compound	space group	theory	result
CoNiBa2N2	Pmmm	r²SCAN	average partial charge on barium by Bader partitioning 1.27 e; average partial charge on nickel by Bader partitioning 0.14 e; average partial charge on cobalt by Bader partitioning 0.23 e; average partial charge on nitrogen by Bader partitioning -1.46 e
ZrMoN	P4/nmm	r²SCAN	average partial charge on zirconium by Bader partitioning 1.96 e; average partial charge on molybdenum by Bader partitioning -0.10 e; average partial charge on nitrogen by Bader partitioning -1.86 e
Ba6SbAs2P	P2_1/c	r2SCAN+rVV10	average partial charge on barium by Bader partitioning 1.27 e; average partial charge on antimony by Bader partitioning -1.87 e; average partial charge on arsenic by Bader partitioning -1.91 e; average partial charge on phosphorus by Bader partitioning -1.94 e
BeFr2Po2	Ibam	r2SCAN+rVV10	average partial charge on francium by Bader partitioning 0.73 e; average partial charge on beryllium by Bader partitioning 1.43 e; average partial charge on polonium by Bader partitioning -1.45 e
Remeika phase Sn13Co4Tb3	-	r²SCAN	average partial charge on terbium by Bader partitioning 1.52 e; average partial charge on cobalt by Bader partitioning -0.58 e; average partial charge on tin by Bader partitioning -0.17 e
AlAuNb4	Cmmm	r²SCAN	average partial charge on niobium by Bader partitioning 0.30 e; average partial charge on gold by Bader partitioning -1.88 e; average partial charge on aluminum by Bader partitioning 0.69 e
epsilon-cobalt	P4_132	r²SCAN	average partial charge on cobalt by Bader partitioning 0.00 e
Al4Pd2Sc5	Pbam	r²SCAN	average partial charge on scandium by Bader partitioning 1.44 e; average partial charge on palladium by Bader partitioning -2.04 e; average partial charge on aluminum by Bader partitioning -0.78 e
Ca2Sr3P3	P6_3/mcm	r2SCAN+rVV10	average partial charge on strontium by Bader partitioning 1.28 e; average partial charge on calcium by Bader partitioning 1.39 e; average partial charge on phosphorus by Bader partitioning -2.07 e
UBi3Tl3Se8	R-3m	r2SCAN+rVV10	average partial charge on thallium by Bader partitioning 0.57 e; average partial charge on bismuth by Bader partitioning 1.16 e; average partial charge on uranium by Bader partitioning 1.97 e; average partial charge on selenium by Bader partitioning -0.89 e
Li2NaAsS4	I-42m	r²SCAN	average partial charge on sodium by Bader partitioning 0.88 e; average partial charge on lithium by Bader partitioning 0.89 e; average partial charge on arsenic by Bader partitioning 1.23 e; average partial charge on sulfur by Bader partitioning -0.97 e
Mn2KCsBr6	C2/c	r2SCAN+U+rVV10	average partial charge on cesium by Bader partitioning 0.86 e; average partial charge on potassium by Bader partitioning 0.84 e; average partial charge on manganese by Bader partitioning 1.32 e; average partial charge on bromine by Bader partitioning -0.72 e
GaRuLa	Pnma	r²SCAN	average partial charge on lanthanum by Bader partitioning 1.27 e; average partial charge on ruthenium by Bader partitioning -1.17 e; average partial charge on gallium by Bader partitioning -0.10 e
YMg7	Fm-3m	r²SCAN	average partial charge on yttrium by Bader partitioning 0.23 e; average partial charge on magnesium by Bader partitioning -0.03 e
Al5PdTi4	P4/mmm	r²SCAN	average partial charge on titanium by Bader partitioning 0.77 e; average partial charge on palladium by Bader partitioning -1.78 e; average partial charge on aluminum by Bader partitioning -0.26 e
In2NCl2	C2/m	r2SCAN+rVV10	average partial charge on indium by Bader partitioning 0.71 e; average partial charge on nitrogen by Bader partitioning -0.04 e; average partial charge on chlorine by Bader partitioning -0.69 e
Ti4HfTe8	C2	r2SCAN+rVV10	average partial charge on hafnium by Bader partitioning 1.80 e; average partial charge on titanium by Bader partitioning 1.43 e; average partial charge on tellurium by Bader partitioning -0.94 e
Mg6NiAu5	Cmmm	r²SCAN	average partial charge on magnesium by Bader partitioning 1.61 e; average partial charge on nickel by Bader partitioning -1.11 e; average partial charge on gold by Bader partitioning -1.71 e
SnSrI4	C2/m	r2SCAN+rVV10	average partial charge on strontium by Bader partitioning 1.53 e; average partial charge on tin by Bader partitioning 0.98 e; average partial charge on iodine by Bader partitioning -0.63 e
Co4V3B7	Cmcm	r²SCAN	average partial charge on vanadium by Bader partitioning 1.34 e; average partial charge on cobalt by Bader partitioning -0.05 e; average partial charge on boron by Bader partitioning -0.55 e
Zn8PdIr2	Cmmm	r²SCAN	average partial charge on iridium by Bader partitioning -1.04 e; average partial charge on palladium by Bader partitioning -0.85 e; average partial charge on zinc by Bader partitioning 0.37 e
LaLi2NaAs2	P-3m1	r²SCAN	average partial charge on sodium by Bader partitioning 0.79 e; average partial charge on lithium by Bader partitioning 0.86 e; average partial charge on lanthanum by Bader partitioning 1.67 e; average partial charge on arsenic by Bader partitioning -2.08 e
Mn2NiTe6	P-31m	r2SCAN+rVV10	average partial charge on nickel by Bader partitioning 0.16 e; average partial charge on manganese by Bader partitioning 0.83 e; average partial charge on tellurium by Bader partitioning -0.30 e
VIn2Br5	Fmm2	r2SCAN+U+rVV10	average partial charge on indium by Bader partitioning 0.75 e; average partial charge on vanadium by Bader partitioning 1.58 e; average partial charge on bromine by Bader partitioning -0.62 e
ZnLaSi2	I4_1/amd	r²SCAN	average partial charge on lanthanum by Bader partitioning 1.41 e; average partial charge on zinc by Bader partitioning 0.05 e; average partial charge on silicon by Bader partitioning -0.73 e
Sn2Pa2Se7	Imm2	r2SCAN+rVV10	average partial charge on protactinium by Bader partitioning 2.13 e; average partial charge on tin by Bader partitioning 1.01 e; average partial charge on selenium by Bader partitioning -0.90 e
Mn3Zr	R-3m	r²SCAN	average partial charge on zirconium by Bader partitioning 1.28 e; average partial charge on manganese by Bader partitioning -0.43 e
NpYLaO6	P-31c	r2SCAN+U	average partial charge on lanthanum by Bader partitioning 2.26 e; average partial charge on yttrium by Bader partitioning 2.23 e; average partial charge on neptunium by Bader partitioning 2.80 e; average partial charge on oxygen by Bader partitioning -1.22 e
Zn9Pt2Ba3	Immm	r²SCAN	average partial charge on barium by Bader partitioning 1.21 e; average partial charge on platinum by Bader partitioning -1.25 e; average partial charge on zinc by Bader partitioning -0.12 e
Tl3Bi3TiS8	R-3m	r2SCAN+rVV10	average partial charge on thallium by Bader partitioning 0.64 e; average partial charge on bismuth by Bader partitioning 1.37 e; average partial charge on titanium by Bader partitioning 1.88 e; average partial charge on sulfur by Bader partitioning -0.99 e
AuCuIrMg3Y3	P-6	r²SCAN	average partial charge on yttrium by Bader partitioning 1.59 e; average partial charge on magnesium by Bader partitioning 1.33 e; average partial charge on iridium by Bader partitioning -3.31 e; average partial charge on copper by Bader partitioning -2.99 e; average partial charge on gold by Bader partitioning -2.46 e
C5H8BrIN2OS	P-1	r2SCAN+rVV10	average partial charge on carbon by Bader partitioning 0.53 e; average partial charge on hydrogen by Bader partitioning 0.17 e; average partial charge on oxygen by Bader partitioning -1.23 e; average partial charge on nitrogen by Bader partitioning -1.31 e; average partial charge on sulfur by Bader partitioning 0.17 e; average partial charge on iodine by Bader partitioning 0.19 e